MnU₂N₃ (space group Immm) was studied in r2SCAN meta-GGA, where its Fermi-level density of states equals 0.53 per eV per atom.

Within r2SCAN meta-GGA, NiCu₄Ga (space group C2/m) is found to have a Fermi-level density of states of 0.39 per eV per atom.

Y₂Ni₄RuGa₃ (space group P4̄m2) was studied in r2SCAN meta-GGA, where its Fermi-level density of states equals 0.59 per eV per atom.

Within r2SCAN meta-GGA, Mg3Ag12Ga (space group P4/mmm) is found to have a Fermi-level density of states of 0.27 per eV per atom.

Within r2SCAN meta-GGA, ZrPdCu4 (space group F-43m) is found to have a Fermi-level density of states of 0.30 per eV per atom.

Within r2SCAN meta-GGA, PdPt₅Cu₆ (space group P2/m) is found to have a Fermi-level density of states of 0.71 per eV per atom.

Zr₄MoPd₃ (space group P4/mmm) was studied in r2SCAN meta-GGA, where its Fermi-level density of states equals 0.95 per eV per atom.

SrZnSb₂ (space group Pnma) was studied in r2SCAN+rVV10, where its Fermi-level density of states equals 0.047 per eV per atom.

Within r2SCAN meta-GGA, VMoRuPt (space group Pmmm) is found to have a Fermi-level density of states of 0.73 per eV per atom.

PdAg (space group Pmmn) was studied in r2SCAN meta-GGA, where its Fermi-level density of states equals 0.36 per eV per atom.

BaPd₂Sn₅ (space group Immm) was studied in r2SCAN meta-GGA, where its Fermi-level density of states equals 0.42 per eV per atom.

Y₂CoCuGe₄ (space group Amm2) was studied in r2SCAN meta-GGA, where its Fermi-level density of states equals 0.35 per eV per atom.